Calculated properties

Task: estimate the LC-ωPBE-D3(BJ)/SMD//B3LYP-D4 result for the aqueous cleavage of the Si-O bond of SiF3-OSO2OH (a cluster model of SiO2 in sulfuric acid) by water (helped by H3PO4) (3 additional explicit H₂O, etchant at 1 mol L⁻¹, associative reaction path) (remark: this method missed its lab check; in ωB97M-V/SMD it lies below a neighboring minimum, so is no barrier from that side).
Answer: ΔG‡ for H transfer via TS3 measured from the separated reactants at 25 °C -61.5 kJ mol⁻¹

Task: estimate the HSE06 on r2SCAN+rVV10 geometries result for Sm-doped antipolar orthorhombic Pbca HfO2 with 12.5% Sm on the cation sites and 3.12% charge-compensating O vacancies on the O sites (zero external stress, random alloy modelled by one Hf28Sm4O62 SQS) (remark: not checked against measurements; 4f levels left out).
Answer: calculated bandgap energy (counting any defect levels) 5.67 eV